First-principles data

We ran transition-state theory on HSE06-D3(BJ)//r2SCAN+rVV10 on the reaction MoCl5 → MoCl4* + Cl* at a full inhibitor layer of benzoic acid (bound by PhCOOH + OH* → C7H5O2* + H2O; 4.5 per nm²) on OH-terminated amorphous Al2O3 (7.2 OH nm⁻²) (1.11 nm² cell, gas at 10 Pa) (remark: not checked against measurements; from a constrained structure, not a true saddle; its electronic state is in doubt; one patch of a glass that a learned potential made; the final products' energy is unknown; the slab has a lower form; with estimated vibrations) and found that its log10 of the net rate per site in s⁻¹, ignoring competing reactions (250 °C) is -43.4, its log10 of the net rate per site in s⁻¹, ignoring competing reactions (400 °C) is -34.3 and its log10 of the net rate per site in s⁻¹, ignoring competing reactions (550 °C) is -28.5. We ran transition-state theory on rev-vdW-DF2//r2SCAN+rVV10 on the reaction C4H10O3P* + H2O → BuPO3H2 + OH* at a full inhibitor layer of butylphosphonic acid (bound by BuPO3H2 + H* → PC4H10O3* + H2; 5.1 per nm²) on H-passivated Si(100)-2×1 with each dimer atom bonded to one H (1.18 nm² cell, gas at 10 Pa) (remark: r2SCAN+rVV10 missed its lab check on layers' densities and losses) and found that its log10 of the net rate per site in s⁻¹, ignoring competing reactions (150 °C) is -6.7, its log10 of the net rate per site in s⁻¹, ignoring competing reactions (250 °C) is -5.4, its log10 of the net rate per site in s⁻¹, ignoring competing reactions (350 °C) is -4.5 and its log10 of the net rate per site in s⁻¹, ignoring competing reactions (450 °C) is -3.8. We ran transition-state theory on r2SCAN+rVV10 on the reaction C2H5S* → C2H4 + SH* at a full inhibitor layer of diethyl disulfide (bound by Et2S2 → 2 C2H5S*; 2.8 per nm²) on bare TiN(100) (1.78 nm² cell) (remark: this method missed its lab check on layers' densities and losses; a lower path may exist; the loss may only thin the layer; with estimated vibrations) and found that its log10 of the net rate per site in s⁻¹, ignoring competing reactions (150 °C) is -9.0, its log10 of the net rate per site in s⁻¹, ignoring competing reactions (250 °C) is -4.5, its log10 of the net rate per site in s⁻¹, ignoring competing reactions (350 °C) is -1.5 and its log10 of the net rate per site in s⁻¹, ignoring competing reactions (450 °C) is 0.7. We ran transition-state theory on rev-vdW-DF2//r2SCAN+rVV10 on the reaction C4H7O* → C3H7* + CO* at a full inhibitor layer of butanal (bound by butanal → C4H7O* + ½ H2; 5.4 per nm²) on clean (111) facet of Pt (1.67 nm² cell) (remark: r2SCAN+rVV10 missed its lab check on layers' densities and losses; other bonds change too; the loss may only thin the layer; the product can fall back, so it assumes a further step that takes 1 s; the products may lie far above their lowest places; the reference surface relaxed to a lower form; with estimated vibrations) and found that its log10 of the net rate per site in s⁻¹, ignoring competing reactions (150 °C) is -5.9, its log10 of the net rate per site in s⁻¹, ignoring competing reactions (250 °C) is -2.2, its log10 of the net rate per site in s⁻¹, ignoring competing reactions (350 °C) is -0.4 and its log10 of the net rate per site in s⁻¹, ignoring competing reactions (450 °C) is -0.2. When the reaction Ru(chd)(CO)2* + H2 → Ru(chd)(CO)2(H2) (which leaves the surface) on β-Si3N4(0001) with 6.0 OH and 6.0 NH per nm², carrying the product of Ru(chd)(CO)3 → Ru(chd)(CO)2* + CO (1.50 nm² cell, gas at 10 Pa) is calculated with transition-state theory on optB88-vdW//r2SCAN+rVV10 (remark: not checked against measurements; the reference surface relaxed to a lower form; the slab has a lower form), the log10 of the net rate per site in s⁻¹, ignoring competing reactions (150 °C) is -0.4, the log10 of the net rate per site in s⁻¹, ignoring competing reactions (250 °C) is 0.5, the log10 of the net rate per site in s⁻¹, ignoring competing reactions (350 °C) is 1.1 and the log10 of the net rate per site in s⁻¹, ignoring competing reactions (450 °C) is 1.6. When the reaction O-H* + Hf(MeCp)2Me(OMe) → O-Hf(MeCp)2Me* + MeOH (Hf(MeCp)2Me(OMe) = methoxo(methyl)bis(methylcyclopentadienyl)hafnium) at a full inhibitor layer of ethanol (bound by EtOH + OH* → C2H5O* + H2O; 5.9 per nm²) on OH-terminated amorphous HfO2 (6.7 OH nm⁻²) (1.19 nm² cell, gas at 10 Pa) is calculated with transition-state theory on optB88-vdW//r2SCAN+rVV10 (remark: not checked against measurements; a surface atom is drawn up, over an unknown barrier; an unconfirmed saddle; one patch of a glass that a learned potential made; the separated products may be too high; with estimated vibrations), the log10 of the net rate per site in s⁻¹, ignoring competing reactions (150 °C) is -25.4, the log10 of the net rate per site in s⁻¹, ignoring competing reactions (250 °C) is -21.3 and the log10 of the net rate per site in s⁻¹, ignoring competing reactions (350 °C) is -18.5. When the reaction [C4H9S]* + MoO2Br2 → Br* + [C4H9S]MoO2Br* at a full inhibitor layer of butanethiol (bound by BuSH → C4H9S* + ½ H2; 5.9 per nm²) on clean (110) facet of Mo (1.54 nm² cell, gas at 10 Pa) is calculated with transition-state theory on optB88-vdW//r2SCAN+rVV10 (remark: not checked against measurements; from a constrained structure, not a true saddle; other bonds change too; the adsorbed precursor is ionized, so this holds only at about one per cell; the top may be a constrained point on the way into the layer; with estimated vibrations), the log10 of the net rate per site in s⁻¹, ignoring competing reactions (250 °C) is -14.5, the log10 of the net rate per site in s⁻¹, ignoring competing reactions (400 °C) is -11.5 and the log10 of the net rate per site in s⁻¹, ignoring competing reactions (550 °C) is -9.5. When the reaction Hf(MeCp)2Me2 → C14H19Hf* + H* (by C-H scission; Hf(MeCp)2Me2 = dimethylbis(methylcyclopentadienyl)hafnium) at a full inhibitor layer of butanethiol (bound by BuSH → C4H9S* + ½ H2; 6.1 per nm²) on clean (110) facet of W (1.48 nm² cell, gas at 10 Pa) is calculated with transition-state theory on rev-vdW-DF2//r2SCAN+rVV10 (remark: not checked against measurements; from a constrained structure, not a true saddle; the final products' energy is unknown; the inhibitors move aside, over an unknown barrier; with estimated vibrations), the log10 of the net rate per site in s⁻¹, ignoring competing reactions (150 °C) is -81.7, the log10 of the net rate per site in s⁻¹, ignoring competing reactions (250 °C) is -66.7 and the log10 of the net rate per site in s⁻¹, ignoring competing reactions (350 °C) is -56.5. We ran transition-state theory on r2SCAN+rVV10 on the reaction O-H* + Ru(EtCp)(dmpd) → O-Ru(EtCp)* + Hdmpd (Ru(EtCp)(dmpd) = (2,4-dimethylpentadienyl)(ethylcyclopentadienyl)ruthenium) at a full inhibitor layer of (dimethylamino)trimethylsilane (bound by SiMe3(NMe2) + H* → SiC3H9* + C2H7N; 2.8 per nm²), less one molecule per cell, on OH-terminated amorphous SiO2 (4.1 OH nm⁻²) (1.45 nm² cell, gas at 10 Pa) (remark: not checked against measurements; from a constrained structure, not a true saddle; one patch of a glass that a learned potential made; the slab has a lower form; the top may be a constrained point on the way into the layer; with estimated vibrations) and found that its log10 of the net rate per site in s⁻¹, ignoring competing reactions (150 °C) is -14.3, its log10 of the net rate per site in s⁻¹, ignoring competing reactions (250 °C) is -12.0 and its log10 of the net rate per site in s⁻¹, ignoring competing reactions (350 °C) is -10.4. We ran transition-state theory on r2SCAN+rVV10 on the reaction HfCp(NMe2)3 → C11H22HfN3* + H* (by C-H scission; HfCp(NMe2)3 = (cyclopentadienyl)tris(dimethylamido)hafnium) at a full inhibitor layer of 1-octanethiol (bound by OctSH → C8H17S* + ½ H2; 5.7 per nm²) on clean (0001) facet of Ru (1.57 nm² cell, gas at 10 Pa) (remark: not checked against measurements; from a constrained structure, not a true saddle; the final products' energy is unknown; the inhibitors move aside, over an unknown barrier; with estimated vibrations) and found that its log10 of the net rate per site in s⁻¹, ignoring competing reactions (150 °C) is -88.0, its log10 of the net rate per site in s⁻¹, ignoring competing reactions (250 °C) is -72.5 and its log10 of the net rate per site in s⁻¹, ignoring competing reactions (350 °C) is -62.0. When the reaction O-H* + MoCl5 → O-MoCl4* + HCl on Si0.5Ge0.5(100), with OH on each dimer's Si and H on its Ge, on alternate sides of the row (1.22 nm² cell, gas at 10 Pa) is calculated with transition-state theory on HSE06-D3(BJ)//r2SCAN+rVV10 (remark: r2SCAN+rVV10 missed its lab check on sticking probabilities; its electronic state is in doubt; one random arrangement of the alloy), the log10 of the net rate per site in s⁻¹, ignoring competing reactions (150 °C) is 4.2, the log10 of the net rate per site in s⁻¹, ignoring competing reactions (250 °C) is 4.1, the log10 of the net rate per site in s⁻¹, ignoring competing reactions (350 °C) is 4.1 and the log10 of the net rate per site in s⁻¹, ignoring competing reactions (450 °C) is 4.1. We ran transition-state theory on rev-vdW-DF2//r2SCAN+rVV10 on the reaction O-H* + TiCl4 → O-TiCl3* + HCl at a full inhibitor layer of (dimethylamino)trimethylsilane (bound by SiMe3(NMe2) + H* → SiC3H9* + C2H7N; 3.4 per nm²), less one molecule per cell, on amorphous TiO2 with 4.1 OH per nm² (1.46 nm² cell, gas at 10 Pa) (remark: not checked against measurements; one patch of a glass that a learned potential made; with estimated vibrations) and found that its log10 of the net rate per site in s⁻¹, ignoring competing reactions (150 °C) is -0.2, its log10 of the net rate per site in s⁻¹, ignoring competing reactions (250 °C) is -0.4 and its log10 of the net rate per site in s⁻¹, ignoring competing reactions (350 °C) is -0.4. We ran transition-state theory on r2SCAN+rVV10 on the reaction Ru(tmm)(CO)3 → Ru(tmm)(CO)2* + CO* (Ru(tmm)(CO)3 = tricarbonyl(trimethylenemethane)ruthenium) at a full inhibitor layer of 1,3-dimethylimidazol-2-ylidene (bound by IMe → C5H7N2* + ½ H2; 3.4 per nm²) on clean (111) facet of Cu (1.48 nm² cell, gas at 10 Pa) (remark: not checked against measurements; an unconfirmed saddle; with estimated vibrations) and found that its log10 of the net rate per site in s⁻¹, ignoring competing reactions (150 °C) is -16.6, its log10 of the net rate per site in s⁻¹, ignoring competing reactions (250 °C) is -13.6 and its log10 of the net rate per site in s⁻¹, ignoring competing reactions (350 °C) is -11.7. When the reaction C4H7O* + H2O → butanal + OH* at a full inhibitor layer of butanal (bound by butanal → C4H7O* + ½ H2; 6.1 per nm²) on clean (0001) facet of Co (1.47 nm² cell, gas at 10 Pa) is calculated with transition-state theory on optB88-vdW//r2SCAN+rVV10 (remark: r2SCAN+rVV10 missed its lab check on layers' densities and losses; a higher saddle may lie on the way; other bonds change too), the log10 of the net rate per site in s⁻¹, ignoring competing reactions (150 °C) is -14.5, the log10 of the net rate per site in s⁻¹, ignoring competing reactions (250 °C) is -11.6, the log10 of the net rate per site in s⁻¹, ignoring competing reactions (350 °C) is -9.7 and the log10 of the net rate per site in s⁻¹, ignoring competing reactions (450 °C) is -8.2. When the reaction O-H* + Ru(EtCp)2 → O-Ru(EtCp)* + EtCpH (Ru(EtCp)2 = bis(ethylcyclopentadienyl)ruthenium) at a full inhibitor layer of aniline (bound by aniline + OH* → C6H6N* + H2O; 4.9 per nm²), less one molecule per cell, on hydroxylated wurtzite ZnO(0001) (5.6 bridging OH/nm²) (1.44 nm² cell, gas at 10 Pa) is calculated with transition-state theory on r2SCAN+rVV10 (remark: not checked against measurements; from a constrained structure, not a true saddle; the final products' energy is unknown; the polar slab has an unscreened field; with estimated vibrations), the log10 of the net rate per site in s⁻¹, ignoring competing reactions (150 °C) is -61.3, the log10 of the net rate per site in s⁻¹, ignoring competing reactions (250 °C) is -49.9 and the log10 of the net rate per site in s⁻¹, ignoring competing reactions (350 °C) is -42.1. We ran transition-state theory on rev-vdW-DF2//r2SCAN+rVV10 on the reaction HfCp(NMe2)3 → C11H22HfN3* + H* (by C-H scission; HfCp(NMe2)3 = (cyclopentadienyl)tris(dimethylamido)hafnium) on clean (111) facet of Ir (1.02 nm² cell, gas at 10 Pa) (remark: this method missed its lab check on sticking probabilities; assumes that the H is carried off; crowded by its periodic images; the adsorbed molecule has a nearly broken bond) and found that its log10 of the net rate per site in s⁻¹, ignoring competing reactions (150 °C) is 3.0, its log10 of the net rate per site in s⁻¹, ignoring competing reactions (250 °C) is 4.0, its log10 of the net rate per site in s⁻¹, ignoring competing reactions (350 °C) is 4.0 and its log10 of the net rate per site in s⁻¹, ignoring competing reactions (450 °C) is 4.0.